DFT results

Compound, Symmetry, Functional, Remark, Result
Ta₂NbW₃C₅, "P1, triclinic", optB88-vdW, -, theoretical band gap 0.00 eV
lithium iron arsenide (LiFeAs), "P4/nmm, tetragonal", GGA-PBE, doubtful, spin polarisation near the Fermi level -30.32 %